First-principles data

- a shorted capacitor of tetragonal (P4mm) PbTiO3 (001) between SrO-ended SrIrO3(001) electrodes, 17 cation planes thick, ending in TiO2, cubic perovskite SrIrO3 strained to fit the film, abrupt single-domain model, at the interface that the polarization points away from: r2SCAN+rVV10 (remark: not checked against measurements) number of contacts from film Ti to electrode O, normalized by interface area 6.6 per nm², d_min(Ti_film–O_electrode) 2.16 Å, average Ti–O contact length (Ti in the film, O in the electrode) 2.16 Å, number of contacts from film O to electrode Sr, normalized by interface area 26.6 per nm², d_min(O_film–Sr_electrode) 2.60 Å, average O–Sr contact length (O in the film, Sr in the electrode) 2.60 Å
- SrRuO3/t-PbTiO3 (P4mm)/SrRuO3 (001) junction with SrO-terminated electrodes at zero bias (short circuit), 17 cation planes thick, ending in TiO2, at -2% biaxial strain, cubic perovskite SrRuO3 strained to fit the film, abrupt single-domain model, at the interface that the polarization points away from: r2SCAN+rVV10 (remark: not checked against measurements) number of contacts from film Ti to electrode O, normalized by interface area 6.9 per nm², d_min(Ti_film–O_electrode) 2.38 Å, average Ti–O contact length (Ti in the film, O in the electrode) 2.38 Å, number of contacts from film O to electrode Sr, normalized by interface area 27.7 per nm², d_min(O_film–Sr_electrode) 2.56 Å, average O–Sr contact length (O in the film, Sr in the electrode) 2.56 Å